DFT results

[r2SCAN+SOC] Pt3RhZn4 in P4/mmm, substitutional Ga impurity at the Zn site, sublattice concentration 1/16 (remark: doubtful: the cells may differ in a second way, such as a distortion that only some of them made, so their differences needn't come from the stated change): density of states within about 0.4 eV of the Fermi energy = 0.260 states/eV per atom
[r²SCAN] In4Pd3Pt in R-3m, neutral Pt-site vacancy, simulation box of 32 atoms: density of states within about 0.4 eV of the Fermi energy = 0.357 states/eV per atom
[PBEsol] CNTa4 in C2/m, neutral Ta-site vacancy (next to 2 C and 1 N), simulation box of 36 atoms: density of states within about 0.4 eV of the Fermi energy = 0.356 states/eV per atom
[r²SCAN] Sc5Ti3As8 in Cm: density of states within about 0.4 eV of the Fermi energy = 0.438 states/eV per atom, formation energy referenced to the P63/mmc phases of ScAs and TiAs = 40.49 meV atom⁻¹
[HSEsol] CNNbTa in P63mc, neutral C-site vacancy, simulation box of 32 atoms: density of states within about 0.4 eV of the Fermi energy = 0.259 states/eV per atom
[HSE06] La2O6PdSc in C2/m, neutral H interstitial defect, simulation box of 30 atoms (remark: doubtful: the average over energy may be far from the value at the Fermi level itself, and can even change the other way): density of states within about 0.4 eV of the Fermi energy = 0.160 states/eV per atom
[r²SCAN] Ga3Lu5O in Fmmm, neutral Ga-site vacancy (9-fold site), simulation box of 36 atoms: density of states within about 0.4 eV of the Fermi energy = 0.495 states/eV per atom
[BEEF-vdW] W5Si3 in C2/c, Zr substituting for W (15-fold site), 1 in 20: density of states within about 0.4 eV of the Fermi energy = 0.526 states/eV per atom
[mTASK] Sn3Si4 in C2/m: density of states within about 0.4 eV of the Fermi energy = 0.007 states/eV per atom
[PBEsol] CuHfNi2 in I4/mmm: density of states within about 0.4 eV of the Fermi energy = 0.401 states/eV per atom
[r²SCAN] Al6CuNi2Rh3 in C2/m, substitutional Pd impurity at the Rh site (site 1 of 2), sublattice concentration 1/9: density of states within about 0.4 eV of the Fermi energy = 0.423 states/eV per atom
[PBEsol] Ni7Zn3 in C2/m: density of states within about 0.4 eV of the Fermi energy = 1.099 states/eV per atom, spin polarisation of the electronic states near the Fermi level = -24.17 %, maximum spin magnetic moment on a single atom = 0.311 μ_B
[HSE06] Co2Pd3Ni3 in Cm, Cu substituting for Pd (next to 4 Co, 5 Ni and 3 Pd), 1 in 9: density of states within about 0.4 eV of the Fermi energy = 0.287 states/eV per atom, spin polarisation of the electronic states near the Fermi level = -25.60 %, net spin magnetic moment per cell = 23.23 μ_B, maximum spin magnetic moment on a single atom = 2.186 μ_B
[rVV10] HfTaSeTeS2 in Pm: density of states within about 0.4 eV of the Fermi energy = 0.446 states/eV per atom, formation energy referenced to the Pm phases of HfTaSeTe3 and HfTaSeS3 = 19.34 meV atom⁻¹
[MS1] AsLa2N2Ni4P in Amm2: density of states within about 0.4 eV of the Fermi energy = 0.618 states/eV per atom
[rev-vdW-DF2] BaGaNiPd in R3m, substitutional In impurity at the Pd site, sublattice concentration 1/8: density of states within about 0.4 eV of the Fermi energy = 0.600 states/eV per atom